DFT results

* RbAlSi in C2/m, no. 12: r²SCAN+rVV10 G 12 GPa, E 31 GPa
* N2SeS2O2 in C2/c, no. 15: r²SCAN+D4 mean atomic volume 17.8 Å^3/atom
* LaGd2Fe in Pnma, no. 62: PBE magnetization M 3.60 μB/atom
* SrLaTaO5 in C2, no. 5: r²SCAN+rVV10 mean atomic volume 13.6 Å^3/atom
* Li2ZrBr6 in Fddd, no. 70: HSE06 calculated lowest direct bandgap 3.91 eV
* WOCl3 in C2, no. 5: r²SCAN+U+rVV10 largest atomic magnetic moment 0.40 Bohr magnetons, magnetization 0.00 T, E(lowest non-FM order) − E(FM) -3 meV per magnetic atom
* Gd2Fe2Br in P6_3/mmc, no. 194: r²SCAN+rVV10 (remark: the magnetic order is undecided) magnetization M 2.48 μB/atom
* Cr2SiO4 in Fddd: r2SCAN volumetric mass density 4.27 g/cc, decomposition energy ΔEd (compound minus competing phases) 113 meV per atom, cohesive energy (E_coh) 5.63 eV/atom